* monoclinic Cd3Sn4HgTe8 (space group C2/m), substitutional lead on the tin site (site 1 of 2), site fraction 1/8: LDA electronic density of states near the Fermi level (within about 0.4 eV) 0.318 states/eV per atom
* orthorhombic Pt2AgCuAl4 (space group Pmm2), substitutional germanium on the aluminum site (site 4 of 4), site fraction 1/16: WC electronic density of states near the Fermi level (within about 0.4 eV) 0.291 states/eV per atom